When the (11-20) surface of In2GaAs2Sb in P3m1 (4.3 Å film) is calculated with PBEsol, the average nearest-neighbour interatomic distance is 2.544 Å, the slab thickness d between the centres of the outermost atoms is 3.163 Å and the separation of the closest pair of atoms is 2.406 Å.
We ran PBE on the (11-20) surface of SrMg2Bi2 in P-3m1 (4.8 Å film) and found that its VBM depth below vacuum is 4.41 eV.
When As substituting for S in PaSO in F-43m (1 in 8) is calculated with optB88-vdW, the D(E) averaged from about 0.4 eV below to about 0.4 eV above E$_F$ is 1.753 states/eV per atom.
We ran PBE on SnSi$_2$Ge$_3$ in I-4m2 and found that its calculated bandgap energy is 0.28 eV.